Calculated properties

Formula & Space group & Case & Theory & Remark & Result \\
\hline
beta-gallia & C2/m & Li-Ti pair (LiGa–TiGa), lowest-energy structure taken separately for each charge & DFT (r2SCAN) & not checked against measurements & V_rel (q = -1, EF = VBM) 3.8 Å3; charge-state -1 relaxation volume, Fermi level pinned to the conduction band edge -3.5 Å3; change in formation energy per unit tensile biaxial strain in the (001) plane for charge state -1 with the Fermi level at the valence band maximum -56 meV/%; rate of change of formation energy with axial tensile strain, stress applied along [100] only, charge -1, electron chemical potential at the valence band maximum -18 meV/% \\
gallium(III) nitride & - & Fe-P pair (FeGa–PN), lowest-energy structure taken separately for each charge & hybrid DFT (HSE06) & not checked against measurements & V_rel (q = -1, EF = VBM) 15.9 Å3; charge-state -1 relaxation volume, Fermi level pinned to the conduction band edge 9.8 Å3; change in formation energy per unit tensile biaxial strain in the (001) plane for charge state -1 with the Fermi level at the valence band maximum -299 meV/%; strain derivative of the defect formation energy for uniaxial stress along [100] (tensile strain positive), charge state -1, EF at the VBM, minimum over defect orientations -109 meV/%; strain coefficient of the formation energy (tension positive) for uniaxial loading along [100] with free lateral relaxation, most positive over orientations, charge -1, Fermi level at EV -98 meV/% \\
corundum (aluminium oxide) & - & Pb-for-Al substitution (PbAl), lowest-energy structure taken separately for each charge & hybrid DFT (HSE06) & not checked against measurements & V_rel (q = +1, EF = VBM) 12.6 Å3; charge-state +1 relaxation volume, Fermi level pinned to the conduction band edge 20.8 Å3; change in formation energy per unit tensile biaxial strain in the (001) plane for charge state +1 with the Fermi level at the valence band maximum -272 meV/%; rate of change of formation energy with axial tensile strain, stress applied along [100] only, charge +1, electron chemical potential at the valence band maximum -95 meV/% \\
diamond cubic Si & Fd-3m & Sb on Si's site next to interstitial Cl, in its lowest form at each charge & hybrid DFT (HSE06) & - & relaxation volume in charge state 0 29.0 Å3; (dE_f/dε_∥)_min over orientations, (001) biaxial strain, tension positive, q = 0 -240 meV/%; largest (most positive or least negative) strain derivative of the formation energy among defect orientations, (001) biaxial tension, q = 0 -204 meV/%; minimum ∂E_form/∂ε over orientations, uniaxial tension along [110] with lateral relaxation, charge state 0 -185 meV/%; rate of change of the formation energy with uniaxial-stress tensile strain along [110], q = 0, highest value over orientations -40 meV/% \\
C-type yttrium(III) oxide & - & N-N pair (NO–NO), lowest-energy structure taken separately for each charge & DD-r2SCAN & not checked against measurements & V_rel (q = +2, EF = VBM) 6.6 Å3; charge-state +2 relaxation volume, Fermi level pinned to the conduction band edge 15.9 Å3 \\
zinc-blende InP & F-43m & In on P's site, in its lowest form at each charge & hybrid DFT (HSE06) & the spin is unsure & relaxation volume in charge state 0 19.3 Å3; (dE_f/dε_∥)_min over orientations, (001) biaxial strain, tension positive, q = 0 -102 meV/%; largest (most positive or least negative) strain derivative of the formation energy among defect orientations, (001) biaxial tension, q = 0 -65 meV/%; minimum ∂E_form/∂ε over orientations, uniaxial tension along [110] with lateral relaxation, charge state 0 -79 meV/%; rate of change of the formation energy with uniaxial-stress tensile strain along [110], q = 0, highest value over orientations -21 meV/% \\
4H-SiC & P63mc & Mg on Si's site next to interstitial C, in its lowest form at each charge & DFT (r2SCAN) & not checked against measurements & V_rel (q = -1, EF = VBM) 17.8 Å3; charge-state -1 relaxation volume, Fermi level pinned to the conduction band edge 17.4 Å3; change in formation energy per unit tensile biaxial strain in the (001) plane for charge state -1 with the Fermi level at the valence band maximum -491 meV/%; strain derivative of the defect formation energy for uniaxial stress along [100] (tensile strain positive), charge state -1, EF at the VBM, minimum over defect orientations -342 meV/%; strain coefficient of the formation energy (tension positive) for uniaxial loading along [100] with free lateral relaxation, most positive over orientations, charge -1, Fermi level at EV -124 meV/% \\
AuAl2 & Fm-3m & interstitial B, most stable site, B takes a site of Au and pushes that atom out, B next to 8 Al, host Au displaced off the lattice sites & DFT (r2SCAN) & rough, from a coarse k-mesh & relaxation volume ΔV_rel -5.3 Å3 \\
hexagonal niobium disilicide & P6222 & H(i) diffusion, highest saddle point on the [001] migration path, H adjacent to 2 Si and 1 Nb & DFT (r2SCAN) & rough, from a coarse k-mesh & relaxation volume ΔV_rel 3.6 Å3 \\
rutile SnO2 & P42/mnm & F on O's site next to Zn on Sn's site, in its lowest form at each charge & hybrid DFT (HSE06) & not checked against measurements & V_rel (q = -1, EF = VBM) 2.1 Å3; charge-state -1 relaxation volume, Fermi level pinned to the conduction band edge -6.8 Å3; change in formation energy per unit tensile biaxial strain in the (001) plane for charge state -1 with the Fermi level at the valence band maximum -47 meV/%; rate of change of formation energy with axial tensile strain, stress applied along [100] only, charge -1, electron chemical potential at the valence band maximum -10 meV/% \\
cubic boron nitride & F-43m & Sn-vacancy pair (SnB–VB), lowest-energy state along the hop path & DFT (PBEsol) & not checked against measurements & V_rel (q = -2, EF = VBM) 16.5 Å3; charge-state -2 relaxation volume, Fermi level pinned to the conduction band edge 15.7 Å3 \\
rock-salt tantalum monocarbide & - & Pt-for-Ta substitution (PtTa) & DFT (PBEsol) & not checked against measurements & relaxation volume ΔV_rel 0.8 Å3; rate of change of formation energy with (001) in-plane biaxial tensile strain -30 meV/%; formation energy change per unit tensile strain under [100] uniaxial stress -13 meV/% \\